DFT results

r2SCAN+rVV10 gives Zr$_3$CoAl$_3$Sn$_2$ in P$\bar{6}$2m a density of states within about 0.2 eV of the Fermi level of 0.358 states/eV per atom, a spin polarisation near the Fermi level of -13.70 % and a largest spin moment on one atom of 1.085 μB.
r2SCAN meta-GGA predicts that Sb substituting for Pd (site 2 of 3) in vysotskite (PdS) in P42/m (1 in 16) has a lattice constant a of 6.554 Å, a lattice constant c of 6.653 Å, a mean distance from the doped site to its 4 nearest neighbours of 2.622 Å and a change in volume per atom of 2.769 %.
rSCAN predicts that ordered Hf$_{0.25}$Ti$_{0.75}$Ge in Pmmm has a density of states within about 0.4 eV of the Fermi level of 0.488 states/eV per atom.
DFT (PBEsol) gives the (100) surface of Ti3MoN2 in C2/m (12.7 Å film) a density of states within about 0.2 eV of the Fermi level of 0.690 states/eV per atom.
TASK predicts that an isolated sheet of gamma′-gallium(II) selenide (2 ML) has an electron affinity of 3.02 eV. When GaSe (phase not stated) is measured, the electron affinity is 3.35 eV.
HISS gives the Hf$_4$Fe (100) surface in I4/m (7.7 Å thick film) a density of states within about 0.2 eV of the Fermi level of 0.521 states/eV per atom, a spin polarisation near the Fermi level of 36.03 % and a largest spin moment on one atom of 2.177 μB.
rVV10 predicts that Zn replacing Ga in D03 Fe$_3$Ga (site fraction 1/8) (remark: doubtful: it includes the strain energy of another functional's geometry) has a substitution energy of 0.63 eV.
r2SCAN+SOC gives a neutral Tl-site vacancy in Lu$_5$Tl$_3$ in P6$_3$/mcm (periodic cell with 32 atoms) a density of states within about 0.4 eV of the Fermi level of 0.781 states/eV per atom.
DFT (PBEsol) predicts that Co replacing Zn (6-fold site) in Ti$_3$Zn$_3$N in Fd$\bar{3}$m (site fraction 1/12) has a density of states within about 0.4 eV of the Fermi level of 0.727 states/eV per atom.
r2SCAN meta-GGA predicts that the TiAuZn$_2$ (110) surface in Fm$\bar{3}$m (8.7 Å thick film) has a work function of 4.42 eV.
EV93 predicts that the Cs$_2$KI$_3$ (11$\bar{2}$0) surface in P$\bar{3}$m1 (10.5 Å thick film) has an ionization energy of 4.98 eV.
r2SCAN meta-GGA gives CuAg$_3$ in P6$_3$/mmc a density of 10.07 g/cm³, a mean distance to the nearest neighbour of 2.790 Å, a lattice constant a of 5.669 Å, a lattice constant c of 4.590 Å, a mean distance from Ag to its 12 nearest neighbours of 2.829 Å and a mean distance from Cu to its 12 nearest neighbours of 2.818 Å.
vdW-DF-cx predicts that the RuCoNi (010) surface in Pmm2 (12.5 Å thick film) has a work function of 4.64 eV.
DFT-LDA gives the Ge$_3$SeTe$_2$ (11$\bar{2}$0) surface in P3m1 (8.2 Å thick film) an electron affinity of 4.34 eV.
DFT (PBEsol) predicts that In replacing Cd (site 2 of 3) in ordered Cd$_{0.5}$Zn$_{0.5}$Te in C2 (site fraction 1/9) (remark: doubtful) has a substitution energy of 0.98 eV.
evGW0@r2SCAN gives Se replacing Sn in chalcopyrite-type zinc tin phosphide (site fraction 1/10) a calculated widest gap near the Fermi level of 1.096 eV and a calculated gap between filled and empty levels of 1.096 eV. In experiments on undoped ZnSnP2 (I-42d), the band gap is 1.66 eV (298 K, direct).
r2SCAN+rVV10 gives BaFe2H6 in P6/mmm (remark: doubtful: it includes the strain energy of another functional's geometry) an energy of formation of -0.27 eV/atom.
HSE06 hybrid DFT predicts that Mn substituting for Mg in MgScZr2C in P4/mmm (1 in 8) has a substitution energy of 0.12 eV.
EAM (force field) gives Ag$_3$Al$_7$ in C2/m a lowest optical phonon at the zone centre (negative if imaginary) of 64.57 cm⁻¹.
TASK gives the (100) surface of Ba2CdAsBi in Cmc21 (7.1 Å film) a calculated band gap of 1.05 eV.
vdW-DF2 gives a (110) slab of MnPd$_4$Cu$_4$ (ca. 11 Å thick, in the ordered crystal's own setting, outermost Cu sites occupied by Au) a work function of 5.40 eV.
DFT (PBEsol) predicts that a neutral Ga antisite on the La site in LaSc$_2$Ga$_2$ in I4/mmm (periodic cell with 25 atoms) has a density of states within about 0.4 eV of the Fermi level of 1.094 states/eV per atom.
vdW-DF3-opt2 gives the Rh$_2$Pt$_5$ (001) surface in C2/m (12.2 Å thick film) (remark: doubtful: it includes the strain energy of another functional's geometry) a surface energy of 2.47 J/m2.
DFT (PBEsol) gives the Y$_5$RuCu$_4$ (101) surface in P4/mmm (10.0 Å thick film) a work function of 3.46 eV.
r2SCAN meta-GGA gives Ga replacing Sn in TaSn$_2$ in I4/mcm (site fraction 1/16) a density of states within about 0.4 eV of the Fermi level of 0.460 states/eV per atom.
r2SCAN+rVV10 gives Sb replacing Ru in B2 ruthenium aluminide in Pm$\bar{3}$m (site fraction 1/16) (remark: doubtful: it includes the strain energy of another functional's geometry) a substitution energy of 1.53 eV.
r2SCAN meta-GGA gives Fe$_5$Si$_3$ in P6$_3$/mcm a lattice constant a of 6.710 Å and a lattice constant c of 4.661 Å. Experiment gives it a = 6.759, c = 4.72 Å (D8_8).
r2SCAN meta-GGA gives a neutral Te-site vacancy (site 5 of 6) in a sheet of BiIn$_2$SbTe$_6$ (20-atom supercell, referenced to the pure elements) a defect formation energy of 1.10 eV.
DFT-LDA gives CaZnTa2N2O4 in I-42m (remark: doubtful: it includes the strain energy of another functional's geometry) an energy of mixing from CaTaNO2 and ZnTaNO2 in the I4/mcm structure of -6.225 meV/atom.
r2SCAN meta-GGA gives the AgCu (100) surface in P4/nmm (8.5 Å thick film) a density of states within about 0.2 eV of the Fermi level of 0.294 states/eV per atom.
BEEF-vdW predicts that a neutral Ni-on-In antisite in Ni8In2Bi in P4/mmm (44-atom cell, from the pure elements) (remark: doubtful: it includes the strain energy of another functional's geometry) has a defect formation energy of 0.31 eV.
DFT-LDA gives the MnAu$_2$Ga (110) surface in Fm$\bar{3}$m (4.5 Å thick film) (remark: doubtful) a spin polarisation near the Fermi level of -11.13 %.